Calculated properties

When tailed-C7 adsorbed on Ru(10-15) (tailed-C7: a ring of six bare carbon atoms with a seventh on it) is calculated with rev-vdW-DF2, the smallest bond length between C of the adsorbate and Ru of the surface is 2.02 Å and the d_max(C-C) within the adsorbate is 1.52 Å.